Crystal & Space group & System & Functional & Remark & Result \\
\hline
AgCu6Si & P-6m2 & - & r2SCAN+rVV10 & - & density of electronic states g(E) within roughly 0.2 eV on either side of the Fermi level 0.275 states/eV per atom \\
La2PtAu & R3m, rhombohedral & - & DFT-LDA & - & density of electronic states g(E) within roughly 0.2 eV on either side of the Fermi level 0.618 states/eV per atom; mean carrier speed at the Fermi energy 3.456 10⁵ m/s \\
LaCuAl5 & P4/mmm, tetragonal & - & LDA (VWN)+SOC & - & density of electronic states g(E) within roughly 0.2 eV on either side of the Fermi level 0.393 states/eV per atom \\
SrAu2AgZn2 & P-3m1, trigonal & - & PBEsol+D3 & - & density of electronic states g(E) within roughly 0.2 eV on either side of the Fermi level 0.325 states/eV per atom \\
AuBiIn & F-43m, cubic & - & r2SCAN meta-GGA & - & density of electronic states g(E) within roughly 0.2 eV on either side of the Fermi level 0.579 states/eV per atom; mean carrier speed at the Fermi energy 8.331 10⁵ m/s \\
CaIrP & P-6m2, hexagonal & - & MS2 & - & density of electronic states g(E) within roughly 0.2 eV on either side of the Fermi level 0.651 states/eV per atom; mean carrier speed at the Fermi energy 5.216 10⁵ m/s \\
RbTcF6 & Fm-3m & +3% biaxial strain in the (110) plane, other dimensions held & WC & doubtful: the average over energy may be far from the value at the Fermi level itself, and can even change the other way & density of electronic states g(E) within roughly 0.2 eV on either side of the Fermi level 2.093 states/eV per atom \\
RhAl & Cmme, orthorhombic & - & BEEF-vdW & - & density of electronic states g(E) within roughly 0.2 eV on either side of the Fermi level 0.546 states/eV per atom \\
Pt6InGe & P4/mmm & - & r2SCAN+rVV10 & - & density of electronic states g(E) within roughly 0.2 eV on either side of the Fermi level 0.507 states/eV per atom \\
Ir2InGa & P4/mmm & - & DFT (PBEsol) & - & density of electronic states g(E) within roughly 0.2 eV on either side of the Fermi level 0.312 states/eV per atom; mean carrier speed at the Fermi energy 7.899 10⁵ m/s \\
ZnInSn & P4/nmm, tetragonal & - & r2SCAN-L & - & density of electronic states g(E) within roughly 0.2 eV on either side of the Fermi level 0.408 states/eV per atom \\
Ca2RhNiZn & Imm2, orthorhombic & at 3 GPa & r2SCAN+rVV10 & - & density of electronic states g(E) within roughly 0.2 eV on either side of the Fermi level 0.403 states/eV per atom \\
LaYBi2 & R-3m, rhombohedral & -0.5% biaxial strain in the (10-10) plane & DFT (PBEsol) & - & density of electronic states g(E) within roughly 0.2 eV on either side of the Fermi level 0.164 states/eV per atom; mean carrier speed at the Fermi energy 6.085 10⁵ m/s; E(ε) − E(0) 0.435 meV/atom; average in-plane stress (tensile positive) -0.429 GPa \\
TaRu2Si & P4/mmm, tetragonal & - & WC & - & density of electronic states g(E) within roughly 0.2 eV on either side of the Fermi level 0.629 states/eV per atom; mean carrier speed at the Fermi energy 4.648 10⁵ m/s \\
NbAu4 & I4/m, tetragonal & - & vdW-DF-cx & - & density of electronic states g(E) within roughly 0.2 eV on either side of the Fermi level 0.963 states/eV per atom \\
FrAgF5 & C2/m, monoclinic & +1% biaxial strain in the (010) plane & r2SCAN meta-GGA & - & density of electronic states g(E) within roughly 0.2 eV on either side of the Fermi level 0.074 states/eV per atom; E(ε) − E(0) 0.438 meV/atom; average in-plane stress (tensile positive) 0.394 GPa \\
Nb2FeMn & Fm-3m & - & DFT (PBEsol) & - & density of electronic states g(E) within roughly 0.2 eV on either side of the Fermi level 0.842 states/eV per atom; mean carrier speed at the Fermi energy 3.166 10⁵ m/s; DOS spin polarization near EF 52.00 %; modulus of rigidity (Hill average) 74.82 GPa; aggregate Young's modulus Y (VRH) 202.3 GPa; stiffness matrix element C11 355.7 GPa \\
ZrMoGeS6 & P3m1 & - & DFT-LDA & - & density of electronic states g(E) within roughly 0.2 eV on either side of the Fermi level 0.218 states/eV per atom \\
SrZn2MgGa & I4mm, tetragonal & - & r2SCAN meta-GGA & - & density of electronic states g(E) within roughly 0.2 eV on either side of the Fermi level 0.443 states/eV per atom; direction-averaged Drude plasma frequency 5.430 eV; intraband plasma frequency ωp (E ∥ ab) 5.383 eV; c-axis Drude plasma frequency 5.524 eV; ⟨ρλ⟩ (orientational average) 13.23 10⁻¹⁶ Ω m²; basal-plane ρλ 12.83 10⁻¹⁶ Ω m² \\
VFeSb & P63/mmc, hexagonal & - & HISS & - & density of electronic states g(E) within roughly 0.2 eV on either side of the Fermi level 0.193 states/eV per atom \\
AgZrTa & Cmme, orthorhombic & - & DFT (PBEsol) & - & density of electronic states g(E) within roughly 0.2 eV on either side of the Fermi level 0.964 states/eV per atom; modulus of rigidity (Hill average) 30.03 GPa; aggregate Young's modulus Y (VRH) 83.70 GPa; direction-averaged Drude plasma frequency 4.387 eV; ⟨ρλ⟩ (orientational average) 11.32 10⁻¹⁶ Ω m²; polycrystalline Poisson's ratio ν (Hill average) 0.394 \\
CaCuO2 & P4/mmm, tetragonal & +1.6% biaxial strain in the (110) plane & r2SCAN meta-GGA & - & density of electronic states g(E) within roughly 0.2 eV on either side of the Fermi level 0.173 states/eV per atom; mean carrier speed at the Fermi energy 6.806 10⁵ m/s; direction-averaged Drude plasma frequency 4.298 eV; ⟨ρλ⟩ (orientational average) 18.89 10⁻¹⁶ Ω m²; E(ε) − E(0) 5.224 meV/atom; average in-plane stress (tensile positive) 4.389 GPa \\
Sc3Co2Ga & P4/mmm, tetragonal & -3.6% uniaxial strain along [001] & r2SCAN meta-GGA & - & density of electronic states g(E) within roughly 0.2 eV on either side of the Fermi level 0.420 states/eV per atom; DOS spin polarization near EF 41.56 %; largest atomic spin magnetic moment 1.313 Bohr magnetons; stress along the uniaxial loading direction (positive for tension) -3.058 GPa \\
V2In2N & R-3m, rhombohedral & - & HSE06 hybrid DFT & - & density of electronic states g(E) within roughly 0.2 eV on either side of the Fermi level 0.327 states/eV per atom \\